r2SCAN+rVV10 gives RbKSrH₄ in No. 107 a DOS effective mass m_d* of the conduction band of 2.8 m_e, an effective density of states for electrons at T = 300 K of 1.2e+20 per cm³, an energy of the next conduction band above the lowest one of 0.80 eV, a hole eff. mass of 2.7 m_e, a hole density-of-states effective mass of 11 m_e and a N_v at 300 K of 9.5e+20 per cm³.